crystal & symmetry & case & theory & remark & residual resistivity [μΩ cm] & residual resistivity per defect concentration [μΩ cm per % of sites] \\
\hline
orthorhombic TiSi$_2$ & Cmcm & randomly distributed Ti vacancies, 12.1 defects per 100 lattice sites, i.e. 36% of the Ti sublattice, static lattice, directionally averaged & PBEsol + Kubo-Greenwood & not checked against measurements; a cell changed shape, which a film might not allow & 152 & 13 \\